Simulation summary

Q: What does HSE06 give for the W–Zr complex (W_{In}–Zr_{In}) in bixbyite diindium trioxide (Ia-3, No. 206)?
A: The complex binding energy (W_{In} (q = +3) + Zr_{In} (q = +1) → (W_{In}–Zr_{In}) (q = +4), positive if bound) is -0.90 eV and the complex binding energy (W_{In} (q = +3) + Zr_{In} (q = +1) + e⁻ → (W_{In}–Zr_{In}) (q = +3), positive if bound) is -0.40 eV.

Q: What does PBE0 give for the Cl–Ta complex (Cl_{O}–Ta_{Zr}) in monoclinic zirconium(IV) oxide?
A: The complex binding energy (Cl_{O} (q = +1) + Ta_{Zr} (q = +1) → (Cl_{O}–Ta_{Zr}) (q = +2), positive if bound) is -0.25 eV, the complex binding energy (Cl_{O} (q = +1) + Ta_{Zr} (q = 0) → (Cl_{O}–Ta_{Zr}) (q = +1), positive if bound) is 0.22 eV and the complex binding energy (Cl_{O} (q = 0) + Ta_{Zr} (q = 0) → (Cl_{O}–Ta_{Zr}) (q = 0), positive if bound) is 0.54 eV.

Task: estimate the HSE06 result for the F–Hf complex (F_{O}–Hf_{Ge}) in hexagonal germanium(IV) oxide.
Answer: complex binding energy (F_{O} (q = +1) + Hf_{Ge} (q = 0) → (F_{O}–Hf_{Ge}) (q = +1), positive if bound) 0.49 eV

Q: What does r2SCAN give for the Al–F complex (Al_{Si}–F_{i}) in alpha-quartz silicon(IV) oxide (remark: Al_Si–F_i can rearrange into a lower defect; F_i(+1) can rearrange into a lower defect; F_i can rearrange into a lower defect)?
A: The complex binding energy (Al_{Si} (q = 0) + F_{i} (q = +1) → (Al_{Si}–F_{i}) (q = +1), positive if bound) is 0.88 eV.

Task: estimate the HSE06 result for S on O's site next to Ti on Ga's site in β-Ga2O3 (C2/m) (remark: S_O–Ti_Ga(+5) may not be converged; S_O(+4) may not be converged; the host may rearrange around S_O(+4)).
Answer: complex binding energy (Fermi level at the host's own trapped hole's level, positive if bound) -1.28 eV

Task: estimate the r2SCAN result for the Lu–Cu complex (Lu_{Hf}–Cu_{i}) in baddeleyite-type hafnium(IV) oxide.
Answer: complex binding energy (Lu_{Hf} (q = -1) + Cu_{i} (q = +3) → (Lu_{Hf}–Cu_{i}) (q = +2), positive if bound) 0.85 eV, complex binding energy (Lu_{Hf} (q = -1) + Cu_{i} (q = +2) → (Lu_{Hf}–Cu_{i}) (q = +1), positive if bound) 0.60 eV, complex binding energy (Lu_{Hf} (q = -1) + Cu_{i} (q = +1) → (Lu_{Hf}–Cu_{i}) (q = 0), positive if bound) 0.34 eV and complex binding energy (Lu_{Hf} (q = -1) + Cu_{i} (q = -1) → (Lu_{Hf}–Cu_{i}) (q = -2), positive if bound) -0.01 eV

Task: estimate the HSE06 result for the Ca–Cu complex (Ca_{Al}–Cu_{i}) in α-aluminum(III) oxide.
Answer: complex binding energy (EF = Ev + Eg/2, positive if bound) 0.68 eV and complex binding energy (neutral pair from neutral constituents, positive if bound) 7.40 eV

Q: What does HSE06 give for the Ge–Sn complex (Ge_{Si}–Sn_{Si}) in elemental silicon-I?
A: The complex binding energy (Ge_{Si} (q = 0) + Sn_{Si} (q = 0) → (Ge_{Si}–Sn_{Si}) (q = 0), positive if bound) is 0.01 eV.

Q: What does r2SCAN give for the C–C complex (C_{B}–C_{B}) in hexagonal boron nitride?
A: The complex binding energy (C_{B} (q = +1) + C_{B} (q = +1) → (C_{B}–C_{B}) (q = +2), positive if bound) is -1.44 eV, the complex binding energy (C_{B} (q = 0) + C_{B} (q = +1) → (C_{B}–C_{B}) (q = +1), positive if bound) is 0.12 eV, the complex binding energy (C_{B} (q = 0) + C_{B} (q = 0) → (C_{B}–C_{B}) (q = 0), positive if bound) is -0.07 eV and the complex binding energy (C_{B} (q = -1) + C_{B} (q = 0) → (C_{B}–C_{B}) (q = -1), positive if bound) is 0.05 eV.

Q: What does HSE06 give for the La–Si complex (La_{Hf}–Si_{Hf}) in hafnon (hafnium(IV) silicate) (remark: the host may rearrange around Si_Hf(+2))?
A: The complex binding energy (La_{Hf} (q = 0) + Si_{Hf} (q = +2) → (La_{Hf}–Si_{Hf}) (q = +2), positive if bound) is 0.79 eV.

Task: estimate the r2SCAN result for the B–In complex (B_{Ga}–In_{Ga}) in wurtzite gallium mononitride.
Answer: complex binding energy (B_{Ga} (q = +1) + In_{Ga} (q = 0) → (B_{Ga}–In_{Ga}) (q = +1), positive if bound) 0.23 eV and complex binding energy (B_{Ga} (q = 0) + In_{Ga} (q = 0) → (B_{Ga}–In_{Ga}) (q = 0), positive if bound) 0.16 eV

Task: estimate the HSE06 result for the F–La complex (F_{O}–La_{Hf}) in monoclinic ordered Hf0.5Zr0.5O2 (Pc, No. 7) (an ordered alloy).
Answer: complex binding energy (F_{O} (q = +1) + La_{Hf} (q = 0) → (F_{O}–La_{Hf}) (q = +1), positive if bound) 0.19 eV, complex binding energy (F_{O} (q = +1) + La_{Hf} (q = -1) → (F_{O}–La_{Hf}) (q = 0), positive if bound) 0.34 eV, complex binding energy (F_{O} (q = 0) + La_{Hf} (q = -1) → (F_{O}–La_{Hf}) (q = -1), positive if bound) 0.34 eV and complex binding energy (F_{O} (q = -1) + La_{Hf} (q = -1) → (F_{O}–La_{Hf}) (q = -2), positive if bound) 0.40 eV

Task: estimate the HSE06 result for the N–vacancy complex (N_{P}–Vac_{In}) in zinc blende indium monophosphide (remark: N_P–v_In(+1) can rearrange into a lower defect; the host may rearrange around N_P–v_In(+1); N_P–v_In can rearrange into a lower defect; v_In can rearrange into a lower defect).
Answer: complex binding energy (EF = Ev + Eg/2, positive if bound) 0.47 eV

Q: What does HSE06 give for the Hf–Hf complex (Hf_{In}–Hf_{In}) in monoclinic InGaZnO4 (indium gallium zinc oxide) (P2/m, No. 10) (an ordered alloy)?
A: The complex binding energy (Hf_{In} (q = +1) + Hf_{In} (q = +1) → (Hf_{In}–Hf_{In}) (q = +2), positive if bound) is 0.04 eV.

Task: estimate the HSE06 result for the vacancy–H complex (Vac_{Be}–H_{i}) in wurtzite beryllium monoxide (P6_3mc, No. 186).
Answer: complex binding energy (Vac_{Be} (q = 0) + H_{i} (q = +1) → (Vac_{Be}–H_{i}) (q = +1), positive if bound) 2.10 eV, complex binding energy (Vac_{Be} (q = -1) + H_{i} (q = +1) → (Vac_{Be}–H_{i}) (q = 0), positive if bound) 2.99 eV, complex binding energy (Vac_{Be} (q = -2) + H_{i} (q = +1) → (Vac_{Be}–H_{i}) (q = -1), positive if bound) 3.81 eV and complex binding energy (Vac_{Be} (q = -2) + H_{i} (q = -1) → (Vac_{Be}–H_{i}) (q = -3), positive if bound) -0.92 eV

Q: What does HSE06 give for As on Si's site next to B on Ge's site in zinc-blende SiGe (F-43m) (an ordered alloy)?
A: The complex binding energy (p-type limit, EF = Ev, positive if bound) is 0.27 eV, the complex binding energy (EF = Ev + Eg/2, positive if bound) is 0.27 eV, the complex binding energy (n-type limit, EF = Ec, positive if bound) is 0.27 eV and the complex binding energy (neutral pair from neutral constituents, positive if bound) is 1.37 eV.

Q: What does PBE0 give for the N–H complex (N_{O}–H_{i}) in rutile tin(IV) oxide (remark: N_O–H_i(+5) may not be converged; the host may rearrange around N_O–H_i(+5); N_O(+4) may not be converged; the host may rearrange around N_O(+4))?
A: The complex binding energy (N_{O} (q = +4) + H_{i} (q = +1) → (N_{O}–H_{i}) (q = +5), positive if bound) is -1.05 eV.

Q: What does HSE06 give for the Mg–Mg complex (Mg_{Si}–Mg_{Si}) in 4H-carborundum (remark: Mg_Si–Mg_Si can rearrange into a lower defect)?
A: The complex binding energy (p-type limit, EF = Ev, positive if bound) is -0.24 eV, the complex binding energy (EF = Ev + Eg/2, positive if bound) is -0.90 eV and the complex binding energy (neutral pair from neutral constituents, positive if bound) is 0.14 eV.